Simulation summary

Compound & Case & Method & Remark & Result \\
\hline
pyridine adsorbed on amorphous SiO2 with 4.1 Si-CH3 per nm² & coverage 0.69 per nm², intact & HSE06-D3//r2SCAN+rVV10 & not checked against measurements; one small patch, and a learned potential made the glass & energy of adsorption, negative when adsorption is favorable -0.74 eV \\
CH$_{3}$CH$_{2}$CH$_{3}$ surface species on a Mo$_{3}$Si(110) slab with silicon termination & - & RPBE//rev-vdW-DF2 & the same calculation in rev-vdW-DF2 missed its lab check & E$_{ad}$ (negative = bound) 0.20 eV; formation energy referenced to gas-phase CH$_{4}$ and H$_{2}$ 1.81 eV \\
NO adsorbed on Ir(111) & - & r2SCAN+rVV10//rev-vdW-DF2 & the same calculation in rev-vdW-DF2 missed its lab check & E$_{ad}$ (negative = bound) -2.26 eV; ΔE$_{f}$ (vs. NH$_{3}$(g), H$_{2}$O(g), H$_{2}$(g)) 2.20 eV \\
SiMe4 adsorbed on TiN(111), with a full layer of NH in the places of the next N & non-dissociative adsorption, θ = 1.08 nm⁻² & r2SCAN+rVV10 & not checked against measurements; an idealized termination & energy of adsorption, negative when adsorption is favorable -0.46 eV \\
SiCl2 adsorbed on Si-terminated tetragonal MoSi2(112) & - & rev-vdW-DF2 & this method missed its lab check & E$_{ad}$ (negative = bound) -2.14 eV; ΔE$_{f}$ (vs. HCl(g), SiH$_{4}$(g), H$_{2}$(g)) -2.34 eV \\
hydroxylated monoclinic HfO$_{2}$(001) (7.6 bridging OH per nm²) with adsorbed WF$_{6}$ & non-dissociative adsorption, θ = 0.95 nm⁻² & rev-vdW-DF2//r2SCAN+rVV10 & not checked against measurements & energy of adsorption, negative when adsorption is favorable -1.10 eV \\
N$_{2}$O on AlN(0001) where each top Al atom carries either NH$_{2}$ (three in four) or NH$_{3}$ (one in four) & non-dissociative adsorption, θ = 1.00 nm⁻² & RPBE-D3//r2SCAN+rVV10 & not checked against measurements; the slab has an unscreened polarization field & energy of adsorption, negative when adsorption is favorable -0.19 eV \\
BF$_{3}$ at the mono-H-terminated Si(110) surface, one H per topmost Si & non-dissociative adsorption, θ = 0.80 nm⁻² & ωB97M-V//r2SCAN+rVV10 & not checked against measurements & energy of adsorption, negative when adsorption is favorable -0.19 eV \\
CH$_{3}$C(CH$_{2}$)CH$_{3}$ on the (110) surface of tungsten & - & r2SCAN+rVV10//rev-vdW-DF2 & the same calculation in rev-vdW-DF2 missed its lab check & E$_{ad}$ (negative = bound) -2.02 eV; formation energy referenced to gas-phase CH$_{4}$ and H$_{2}$ 1.68 eV \\
GeCl$_{4}$ on a free-standing MoS$_{2}$ monolayer & non-dissociative adsorption, θ = 0.72 nm⁻² & rev-vdW-DF2//r2SCAN+rVV10 & not checked against measurements & energy of adsorption, negative when adsorption is favorable -0.38 eV \\
MoO2(acac)2 adsorbed on Mo(110) & acac: acetylacetonate & optB88-vdW//rev-vdW-DF2 & the same calculation in rev-vdW-DF2 missed its lab check; some starts fell apart, so it may be short-lived & E$_{ad}$ (negative = bound) -5.95 eV; formation energy referenced to solid Mo and gas-phase CH$_{4}$, H$_{2}$O and H$_{2}$ 3.68 eV \\
H$_{2}$Se on beta-Si$_{3}$N$_{4}$ (0001) having 6.0 NH$_{2}$/nm² plus 6.0 NH/nm² & non-dissociative adsorption, θ = 0.67 nm⁻² & rev-vdW-DF2//r2SCAN+rVV10 & not checked against measurements; at best metastable, as a reacted form is lower in r2SCAN+rVV10 & energy of adsorption, negative when adsorption is favorable -0.28 eV \\
adsorbed Al(C$_{2}$H$_{5}$)$_{2}$F on Al/Rh-terminated RhAl(110) & - & r2SCAN+rVV10//rev-vdW-DF2 & the same calculation in rev-vdW-DF2 missed its lab check & E$_{ad}$ (negative = bound) -2.22 eV; formation energy referenced to solid Al and gas-phase CH$_{4}$, HF and H$_{2}$ -0.40 eV \\
aluminum amidinate Al(iPr-amd)Cl$_{2}$ on the NiAl (110) surface terminated by aluminum and nickel & iPr-amd: N,N'-diisopropylacetamidinate & RPBE//rev-vdW-DF2 & the same calculation in rev-vdW-DF2 missed its lab check & E$_{ad}$ (negative = bound) 0.82 eV; ΔE$_{f}$ (vs. Al(s), CH$_{4}$(g), NH$_{3}$(g), HCl(g), H$_{2}$(g)) 5.77 eV \\
H2O adsorbed on bare Ge(100), with buckled dimers (p(2×2)) & coverage 0.78 per nm², intact & RPBE-D3//r2SCAN+rVV10 & the same calculation in r2SCAN+rVV10 missed its lab check & energy of adsorption, negative when adsorption is favorable -0.36 eV \\
CH$_{3}$CH$_{2}$CH$_{3}$/ε-TaN(10$\bar{1}$1) (N-terminated surface) & - & optB88-vdW//rev-vdW-DF2 & the same calculation in rev-vdW-DF2 missed its lab check & E$_{ad}$ (negative = bound) -0.75 eV; formation energy referenced to gas-phase CH$_{4}$ and H$_{2}$ 0.59 eV \\